DFT results

Within r2SCAN, from the elastic constants, ordered Ge0.75Si0.25O2 (Cmmm) is found to have a longitudinal elastic wave velocity of the polycrystalline aggregate of 9.15 km/s, a shear-wave speed in the polycrystal of 5.33 km/s and an elastic Debye temperature of 836 K.